First-principles data

[DFT (r2SCAN)] tetragonal Hf₂WRu₅B₂ [P4/mbm]: Hf 5d PDOS at EF (states/eV/Hf atom) = 0.20, W 5d PDOS at EF (states/eV/W atom) = 0.35, Ru 4d PDOS at EF (states/eV/Ru atom) = 0.14, B 2p PDOS at EF (states/eV/B atom) = 0.035
[DFT (r2SCAN)] Cu2HgSnSe3S [Cm]: Cu 3d PDOS at EF (states/eV/Cu atom) = 0.011, Hg 5d PDOS at EF (states/eV/Hg atom) = 0.001, Sn 5s PDOS at EF (states/eV/Sn atom) = 0.00, Sn 5p PDOS at EF (states/eV/Sn atom) = 0.00, Se 4p PDOS at EF (states/eV/Se atom) = 0.007, S 3p PDOS at EF (states/eV/S atom) = 0.006
[DFT (r2SCAN)] orthorhombic La₆RhAg₅ [Cmmm]: La 5d PDOS at EF (states/eV/La atom) = 1.13, La 4f PDOS at EF (states/eV/La atom) = 0.13, Rh 4d PDOS at EF (states/eV/Rh atom) = 0.34, Ag 4d PDOS at EF (states/eV/Ag atom) = 0.075
[DFT (r2SCAN)] cubic MgHfRhCu [F4̄3m]: Hf 5d PDOS at EF (states/eV/Hf atom) = 0.98, Rh 4d PDOS at EF (states/eV/Rh atom) = 0.52, Cu 3d PDOS at EF (states/eV/Cu atom) = 0.14
[r2SCAN+rVV10] monoclinic La₆AsSe₃S₂ [C2/m]: La 5d PDOS at EF (states/eV/La atom) = 0.73, La 4f PDOS at EF (states/eV/La atom) = 0.16, As 4s PDOS at EF (states/eV/As atom) = 0.002, As 4p PDOS at EF (states/eV/As atom) = 0.072, Se 4p PDOS at EF (states/eV/Se atom) = 0.067, S 3p PDOS at EF (states/eV/S atom) = 0.048
[DFT (r2SCAN)] monoclinic Ni₃SnTe₅ [P2/m]: Ni 3d PDOS at EF (states/eV/Ni atom) = 0.63, Sn 5s PDOS at EF (states/eV/Sn atom) = 0.12, Sn 5p PDOS at EF (states/eV/Sn atom) = 0.25, Te 5s PDOS at EF (states/eV/Te atom) = 0.040, Te 5p PDOS at EF (states/eV/Te atom) = 0.45
[DFT (r2SCAN)] cubic La₄CoAl [F4̄3m]: La 5d PDOS at EF (states/eV/La atom) = 0.98, La 4f PDOS at EF (states/eV/La atom) = 0.11, Co 3d PDOS at EF (states/eV/Co atom) = 0.65, Al 3p PDOS at EF (states/eV/Al atom) = 0.39
[DFT (r2SCAN)] tetragonal ZrTi₃Ge₂ [I4mm]: Zr 4d PDOS at EF (states/eV/Zr atom) = 0.64, Ti 3d PDOS at EF (states/eV/Ti atom) = 0.78, Ge 4s PDOS at EF (states/eV/Ge atom) = 0.005, Ge 4p PDOS at EF (states/eV/Ge atom) = 0.081
[DFT (r2SCAN)] Mg2Pd5Ag [Pbam]: Pd 4d PDOS at EF (states/eV/Pd atom) = 0.65, Ag 4d PDOS at EF (states/eV/Ag atom) = 0.075
[DFT (r2SCAN)] orthorhombic CaIrZnGa [Cmc2₁]: Ca 3d PDOS at EF (states/eV/Ca atom) = 0.36, Ir 5d PDOS at EF (states/eV/Ir atom) = 0.52, Zn 3d PDOS at EF (states/eV/Zn atom) = 0.014, Ga 4s PDOS at EF (states/eV/Ga atom) = 0.056, Ga 4p PDOS at EF (states/eV/Ga atom) = 0.68
[DFT (r2SCAN)] Pt4Cu3 [R3]: Pt 5d PDOS at EF (states/eV/Pt atom) = 1.13, Cu 3d PDOS at EF (states/eV/Cu atom) = 0.24
[DFT (r2SCAN)] MgPd2Zn2 [P4/mbm]: Pd 4d PDOS at EF (states/eV/Pd atom) = 0.18, Zn 3d PDOS at EF (states/eV/Zn atom) = 0.006
[DFT (r2SCAN)] tetragonal HfNb₄Mn₅ [P4/mmm]: Hf 5d PDOS at EF (states/eV/Hf atom) = 0.16, Nb 4d PDOS at EF (states/eV/Nb atom) = 0.15, Mn 3d PDOS at EF (states/eV/Mn atom) = 0.35
[DFT (r2SCAN)] Ca5ZnIn4 [P4/mmm]: Ca 3d PDOS at EF (states/eV/Ca atom) = 0.38, Zn 3d PDOS at EF (states/eV/Zn atom) = 0.005, In 5s PDOS at EF (states/eV/In atom) = 0.043, In 5p PDOS at EF (states/eV/In atom) = 0.51
[DFT (r2SCAN)] Y8S11 [Cmcm]: Y 4d PDOS at EF (states/eV/Y atom) = 0.29, S 3p PDOS at EF (states/eV/S atom) = 0.024
[DFT (r2SCAN)] BaAuZn2P [I4mm]: Ba 5d PDOS at EF (states/eV/Ba atom) = 0.35, Au 5d PDOS at EF (states/eV/Au atom) = 0.054, Zn 3d PDOS at EF (states/eV/Zn atom) = 0.004, P 3p PDOS at EF (states/eV/P atom) = 0.16
[DFT (r2SCAN)] tetragonal SrPt₂Sb₂ [P4/nmm]: Sr 4d PDOS at EF (states/eV/Sr atom) = 0.40, Pt 5d PDOS at EF (states/eV/Pt atom) = 0.38, Sb 5s PDOS at EF (states/eV/Sb atom) = 0.078, Sb 5p PDOS at EF (states/eV/Sb atom) = 0.48
[DFT (r2SCAN)] YAl [Cmcm]: Y 4d PDOS at EF (states/eV/Y atom) = 0.77, Al 3p PDOS at EF (states/eV/Al atom) = 0.23
[DFT (r2SCAN)] orthorhombic TiCuAu₂ [Pmmn]: Ti 3d PDOS at EF (states/eV/Ti atom) = 1.55, Cu 3d PDOS at EF (states/eV/Cu atom) = 0.087, Au 5d PDOS at EF (states/eV/Au atom) = 0.12
[r2SCAN+rVV10] orthorhombic BaYbCdSb₂ [Cmc2₁]: Ba 5d PDOS at EF (states/eV/Ba atom) = 0.014, Yb 5d PDOS at EF (states/eV/Yb atom) = 0.012, Yb 4f PDOS at EF (states/eV/Yb atom) = 1.26, Cd 4d PDOS at EF (states/eV/Cd atom) = 0.00, Sb 5s PDOS at EF (states/eV/Sb atom) = 0.00, Sb 5p PDOS at EF (states/eV/Sb atom) = 0.011
[DFT (r2SCAN)] hexagonal GdAgGe [P6̄2m]: Gd 5d PDOS at EF (states/eV/Gd atom) = 0.13, Gd 4f PDOS at EF (states/eV/Gd atom) = 0.007, Ag 4d PDOS at EF (states/eV/Ag atom) = 0.014, Ge 4s PDOS at EF (states/eV/Ge atom) = 0.002, Ge 4p PDOS at EF (states/eV/Ge atom) = 0.076
[DFT (r2SCAN)] orthorhombic VFe₁₄Ga [Cmmm]: V 3d PDOS at EF (states/eV/V atom) = 0.40, Fe 3d PDOS at EF (states/eV/Fe atom) = 0.41, Ga 4s PDOS at EF (states/eV/Ga atom) = 0.024, Ga 4p PDOS at EF (states/eV/Ga atom) = 0.27
[DFT (r2SCAN)] orthorhombic Y₇S [Cmcm]: Y 4d PDOS at EF (states/eV/Y atom) = 0.63, S 3p PDOS at EF (states/eV/S atom) = 0.043
[r2SCAN+U] Mg3Fe3O8 [R-3m]: Fe 3d PDOS at EF (states/eV/Fe atom) = 0.21, O 2p PDOS at EF (states/eV/O atom) = 0.22
[r2SCAN+rVV10] monoclinic Ba₄PdCu [P2/m]: Ba 5d PDOS at EF (states/eV/Ba atom) = 0.81, Pd 4d PDOS at EF (states/eV/Pd atom) = 0.036, Cu 3d PDOS at EF (states/eV/Cu atom) = 0.020
[DFT (r2SCAN)] tetragonal LaRh₂GaP [P4/nmm]: La 5d PDOS at EF (states/eV/La atom) = 0.73, La 4f PDOS at EF (states/eV/La atom) = 0.091, Rh 4d PDOS at EF (states/eV/Rh atom) = 0.64, Ga 4s PDOS at EF (states/eV/Ga atom) = 0.046, Ga 4p PDOS at EF (states/eV/Ga atom) = 0.65, P 3p PDOS at EF (states/eV/P atom) = 0.42
[DFT (r2SCAN)] hexagonal VCrAlC [P6₃mc]: V 3d PDOS at EF (states/eV/V atom) = 0.87, Cr 3d PDOS at EF (states/eV/Cr atom) = 0.92, Al 3p PDOS at EF (states/eV/Al atom) = 0.097, C 2p PDOS at EF (states/eV/C atom) = 0.064
[DFT (r2SCAN)] orthorhombic CuTiTaS₄ [Imma]: Cu 3d PDOS at EF (states/eV/Cu atom) = 0.084, Ti 3d PDOS at EF (states/eV/Ti atom) = 1.49, Ta 5d PDOS at EF (states/eV/Ta atom) = 0.92, S 3p PDOS at EF (states/eV/S atom) = 0.11
[DFT (r2SCAN)] ErMn6Ge6 [P6/mmm]: Er 5d PDOS at EF (states/eV/Er atom) = 0.23, Mn 3d PDOS at EF (states/eV/Mn atom) = 0.36, Ge 4s PDOS at EF (states/eV/Ge atom) = 0.007, Ge 4p PDOS at EF (states/eV/Ge atom) = 0.094
[DFT (r2SCAN)] tetragonal La₂ZnGa₄Al₃ [P4̄m2]: La 5d PDOS at EF (states/eV/La atom) = 0.43, La 4f PDOS at EF (states/eV/La atom) = 0.13, Zn 3d PDOS at EF (states/eV/Zn atom) = 0.010, Ga 4s PDOS at EF (states/eV/Ga atom) = 0.047, Ga 4p PDOS at EF (states/eV/Ga atom) = 0.19, Al 3p PDOS at EF (states/eV/Al atom) = 0.15
[r2SCAN+rVV10] NbTe4 [P4/mcc]: Nb 4d PDOS at EF (states/eV/Nb atom) = 0.51, Te 5s PDOS at EF (states/eV/Te atom) = 0.012, Te 5p PDOS at EF (states/eV/Te atom) = 0.21
[DFT (r2SCAN)] tetragonal MgNi₂Zn₂ [P4/mbm]: Ni 3d PDOS at EF (states/eV/Ni atom) = 0.38, Zn 3d PDOS at EF (states/eV/Zn atom) = 0.008